Simulation summary

At the r²SCAN level, Y on Cu's site in θ-CuAl2 in I4/mcm (remark: not checked against measurements) shows a relaxation volume ΔV$_{rel}$ of 28.9 Å³, a slope of the defect formation energy versus biaxial strain in the (001) plane (tensile positive) of -123 meV/%, a minimum ∂E$_{form}$/∂ε over orientations, uniaxial tension along [100] with lateral relaxation of -56 meV/% and a strain sensitivity of the defect formation energy under [100] uniaxial tensile stress, signed maximum over orientations of -21 meV/%.
According to r2SCAN on HSE06 geometries, substitutional C on the O site adjacent to substitutional Mg on the Zr site in monoclinic ZrO$_{2}$ in #14 (charge -1, spin 1/2, on the O site with 3 Zr at a mean 2.09 Å, about C1 symmetry, nucleus: O with 4 Zr at 2.15 to 2.29 Å, 4.77 Å from the atom with the most spin) (remark: this charge is never the stable one; in a test radical the isotropic part was over 25% off the all-electron value) has a ¹⁷O isotropic hyperfine coupling constant of -4.78 MHz and a ¹⁷O anisotropic hfi parameter (A∥ − a)/2 of -1.22 MHz.
At the r2SCAN on HSE06 geometries level, substitutional Mg on the Si site adjacent to antisite Si on the C sublattice in 4H-SiC (4H polytype, charge +3, spin 1/2, on the quasi-cubic site of C and the quasi-cubic site of Si, about Cs symmetry, nucleus: C with 4 Si at 1.83 to 1.89 Å, 1.83 Å from the atom with the most spin, mean of 2 alike) shows an atomic spin population (Voronoi partitioning) of 0.046 electrons.
According to PBEsol on HSE06 geometries, substitutional Si on the Y site in cubic Y$_{2}$O$_{3}$ in #206 (q = 0, S = 1/2, 6-fold coordinated Y site with a mean O–Y distance of 2.28 Å, approximate C1 symmetry) (remark: this charge is never the stable one) has a total spin-up minus spin-down population of the O atoms of 0.39 electrons, a total spin-up minus spin-down population of the Si atoms of 0.01 electrons and a total spin-up minus spin-down population of the Y atoms of 0.60 electrons.
At the HSE06 on r2SCAN+rVV10 geometries level, polar orthorhombic (Pca21) Hf$_{0.25}$Zr$_{0.75}$O$_{2}$ with Ge on 3.12% of the cation sites (0 GPa, Zr$_{24}$Hf$_{7}$GeO$_{64}$ quasirandom supercell, single configuration) (remark: not checked against measurements) shows a theoretical band gap (counting any defect levels) of 5.49 eV.
At the DD-PBE0 on HSE06 geometries level, F on O's site next to Zr on La's site in hexagonal La2O3 in P-3m1 (charge +1, spin 1/2, on the O site with 6 La at a mean 2.73 Å, about C1 symmetry, nucleus: La with 7 O at 2.34 to 2.78 Å, 6.39 Å from the atom with the most spin) shows an atomic spin population (Voronoi partitioning) of 0.003 electrons.
At the LDA level, rutile-phase TiO$_{2}$ containing 1 Ga and 1 V in place of Ti atoms per 16 formula units (most stable configuration found, fully relaxed cell, monoclinic Cm, parent rutile axes with a ≤ b, monodomain, constant strain, T = 0 K) (remark: the same calculation in r2SCAN+rVV10 missed its lab check; the cell is polar, so this may be a frozen ferroelectric's response; undoped rutile TiO2 comes out much too soft) shows an effective dielectric constant along the c axis over a ±1 MV/cm field range of 162, an induced dipole moment per unit volume at 1 MV/cm along +c or −c, whichever is dielectrically stiffer of 14.04 μC cm⁻², an energy-storage density W at E = 1 MV/cm (E ∥ c, stiffer polarity) of 6.71 J/cm³, a polarization change ΔP from 0 to 1 MV/cm along the softer of the ±c directions of 14.43 μC cm⁻² and an ESD at 1 MV/cm (along c, softer polarity) of 7.06 J/cm³.
According to PBEsol on r2SCAN geometries, Sc migration by the vacancy mechanism in W2C in P-31m (on W's site, paired with a vacancy of W) (remark: the same calculation in r2SCAN missed its lab check) has a diffusion activation energy at constant vacancy concentration of 3.21 eV.
According to TASK, Ga_i point defect near the interface of a-HfO$_{2}$ on a-In$_{3}$GaZn$_{2}$O$_{8}$ (0.0 Å into the amorphous In3GaZn2O8 from interface 2, bonded to 4 O at charge +3, bonded to 1 Ga + 3 O at charge +1) (remark: one site in one model; one charge is only metastable; includes a wider rearrangement of the stack; not converged with the cell's size; the same calculation in HSE06 missed its lab check) has a (+3/+2) charge transition level above the VBM of amorphous In$_{3}$GaZn$_{2}$O$_{8}$ of 3.47 eV.
At the r2SCAN+rVV10 level, B$_{2}$H$_{6}$ on the fluorinated rutile SnO$_{2}$(110) surface carrying 4.7 terminal and 4.7 bridging F atoms per nm² (intact molecule, surface coverage 0.78 nm^-2) (remark: at best metastable, as a reacted form is lower in r2SCAN+rVV10) shows a minimum nonbonded H(ads)···F(surf) distance of 2.36 Å and a largest-magnitude change in B-H bond length on adsorption (signed) of 0.003 Å.
At the r²SCAN level, substitutional Bi on the N site in N6 Ta5 in #193 (remark: not checked against measurements; the ideal crystal is unstable in this method) shows an E$_{sol}$(Bi) vs. bulk Bi and N$_{2}$ of 8.60 eV.
At the r²SCAN level, substitutional O on the As site in zincblende GaAs in #216 (overall spin moment 0 μB when the defect charge is +1, 1 μB when it is 0) (remark: one charge is never the lowest (negative U)) shows a generalized coordinate change ΔQ, charge states +1/0 of 4.33 amu^½ Å and a largest atomic displacement between the +1 and 0 charge states of 0.48 Å.
At the r2SCAN+rVV10 on rescaled r2SCAN geometries level, P$_{\mathrm{i}}$ migration in Si2 Ti1 in #70 (ground state P on a Si site with the Si atom pushed out, axes a < b < c) (remark: not checked against measurements; the lowest interstitial has a host atom off its site, which may take a high barrier to reach; in the undisturbed crystal it would dissolve less, bind to vacancies more strongly and perhaps move faster; an unconverged hop may be higher) shows an E$_{m}$ along [100] (no ZPE) of 0.46 eV and an E$_{m}$ along [100] (incl. r2SCAN ZPE) of 0.45 eV.
According to r²SCAN, substitutional Ti on the Si site adjacent to H in an interstitial position in beta-Si$_{3}$N$_{4}$ (N↑ − N↓ equivalent to 1 μB at q = -2 and 0 μB at q = -3, higher-lying local minimum at q = -2) (remark: the pair isn't bound at some charges) has a generalized coordinate change ΔQ, charge states -2/-3 of 2.16 amu^½ Å and a largest atomic displacement between the -2 and -3 charge states of 0.21 Å.
At the r2SCAN on r2SCAN+rVV10 geometries level, an F atom (in C5HF6O2; bonded to C; one of 6 alike) of reacted hexafluoroacetylacetone (enol) (split into C5HF6O2 (on In) and H (on O)) on hydroxylated bixbyite In$_{2}$O$_{3}$(111) surface with 3.4 bridging OH groups per nm² (at a coverage of 0.56/nm²) (remark: other products may be lower) shows an atoms-in-molecules (AIM) charge on F in the ground state of -0.68 e, a Bader charge on F in the core-hole state, including the charge of the hole of 0.06 e, an increase in the adsorbate's Bader electron population with the core hole (an overestimate of the charge transfer) of 0.11 and a range of initial-state F 1s core-level shifts among like atoms (max − min) of 0.54 eV.
According to GGA-PBEsol, the band of the O-H stretch of hydrogen-bonded OH bonded to Si (one mode per cell) at the reacting site before the step O-MoCl4* + SiH4 → O-MoHCl3* + SiH3Cl (earlier: MoCl5 binds at O-H and loses Cl as HCl) on α-cristobalite SiO2(101) with 4.9 single silanols per nm² (1.6 nm² cell) (remark: not checked against measurements) has an infrared band strength per cell for out-of-plane polarisation of 81 km/mol.
At the HISS + one-dimensional multiphonon theory with HSE06 coupling level, interstitial O in HfZrO4 in Pc (net spin 0 μB at charge +2 and 1 μB at charge +1, in a metastable form at charge +2) (remark: a lower electronic state was found; one charge is never the lowest (negative U); one vibration describes it poorly; from an extrapolated curve; such values missed their lab check badly, and real capture can be far faster) shows a direct nonradiative multiphonon electron capture cross section at room temperature, initial charge state +2 of 1.3e-14 cm².
According to RPBE//rev-vdW-DF2, SiH$_{2}$ adsorbate on RuSi(110) in the CsCl structure, terminated by both Ru and Si, carrying 14.4 preadsorbed Si per nm² (surface cell area 0.97 nm²) (remark: the same calculation in rev-vdW-DF2 missed its lab check on clean surfaces; the surface itself rearranges) has an energy of formation from SiH$_{4}$(g) and H$_{2}$(g) of 0.11 eV and a ΔE$_{ads}$ relative to the clean surface (positive = weaker adsorption) of 0.51 eV.
According to r²SCAN, the V_Zr–O complex in N1 Zr1 in #225 (O coordinated by 3 Zr and 4 N, vacancy formation energy included, O referenced to O$_{2}$ gas and removed Zr to elemental Zr) (remark: not checked against measurements; a site further from the vacancy may bind it more) has a dissolution energy neglecting zero-point vibrations of 1.60 eV and a dissolution energy including zero-point vibrational energy of 1.65 eV.
According to ωB97M-V on a saddle from the learned potential OrbMol-v2, the gas-phase ligand-exchange reaction Ta(CH$_{3}$)$_{3}$Cl$_{2}$ + Zn(C$_{2}$H$_{5}$)$_{2}$ → Ta(C$_{2}$H$_{5}$)(CH$_{3}$)$_{3}$Cl + Zn(C$_{2}$H$_{5}$)Cl (remark: not checked against measurements; DFT didn't confirm this saddle) has an E$_{el}$(TS) − ΣE_el(isolated reactants) for the singlet path of 8.5 kJ mol⁻¹.
According to GGA-PBEsol, rutile-phase TiO$_{2}$ containing 3 V and 1 Li in place of Ti atoms per 16 formula units (lowest in energy of the configurations sampled, zero-stress P1 structure, undistorted rutile axes a ≤ b, monodomain at 0 K with strain held fixed) (remark: the same calculation in r2SCAN+rVV10 missed its lab check; functionals disagree on whether it's polar; the cell is polar, so this may be a frozen ferroelectric's response; undoped rutile TiO2 comes out much too soft) has a smallest principal component of the static permittivity tensor of 118, a median eigenvalue of the static permittivity tensor ε$_{s}$ of 143 and a static dielectric constant ε$_{s}$ (largest principal component) of 214.
At the HSE06 + one-dimensional multiphonon theory level, S on O's site next to a vacancy of Ga in β-Ga2O3 in C2/m (on the Ga site with 4 O neighbours at a mean 1.84 Å and the O site with 3 Ga neighbours at a mean 1.87 Å, net spin 1 μB at charge +2 and 0 μB at charge +1, in a metastable form at charge +1) (remark: it has rearranged away from the named sites; one charge is never the lowest (negative U); the same atoms are lower as another defect; near or past the s-wave limit, so it only shows fast capture; such values missed their lab check badly, and real capture can be far faster) shows a direct nonradiative multiphonon electron capture cross section at room temperature, initial charge state +2 of 2.3e-12 cm², a direct nonradiative multiphonon electron capture cross section at T = 150 K, initial charge state +2 of 5.3e-12 cm², a direct nonradiative multiphonon electron capture cross section at T = 450 K, initial charge state +2 of 1.4e-12 cm², a direct multiphonon rate coefficient for electron capture at room temperature into the defect with initial charge q = +2 of 5.2e-05 cm³/s and an activation energy of the electron capture cross-section near 300 K, charge state +2 of -0.03 eV.
At the HSE06 on r2SCAN geometries level, an O atom (bonded to 1 In, 1 Ga and 2 Zn; 3.16 Å from the defect) at an O vacancy with two H 3.6 and 3.9 Å away (charge +2; as one H on metal and a hydroxyl; the missing O was bonded to 1 In and 3 Zn; the metals nearest to the vacant site are Zn at 1.7 Å, Zn at 2.2 Å, Zn at 2.2 Å, In at 2.5 Å and Zn at 3.0 Å) in amorphous mixed oxide of indium, gallium and zinc in the atomic proportions 2:1:3 (remark: such values missed their lab check; a learned potential made the glass) shows a ¹⁷O C_Q of 2.19 MHz.
According to r2SCAN on HSE06 geometries, substitutional C on the N site adjacent to substitutional Li on the Al site in wurtzite AlN in #186 (charge 0, spin 1/2, about Cs symmetry, nucleus: C with 1 N at 1.55 Å and 4 Al at 1.90 to 2.27 Å, part of the defect and with the most spin) (remark: this charge is never the stable one) has an atomic spin population (Voronoi partitioning) of 0.584 electrons.